{"compound": "Tb2O2Te(101) surface", "space_group": "I4/mmm, #139", "system": "film 7.4 angstroms in thickness", "method": "PBEsol", "mean distance to the closest neighbouring atom [angstrom]": 2.346, "film thickness (nucleus to nucleus) [angstrom]": 5.733, "minimum nearest-neighbour distance [angstrom]": 2.089}
{"compound": "1T-PdSe2", "system": "neutral antisite Pd on the Se sublattice, calculated in a cell of 27 atoms", "method": "r2SCAN+rVV10", "mean density of states in a window of roughly ±0.4 eV centred on EF [states/eV per atom]": 0.377}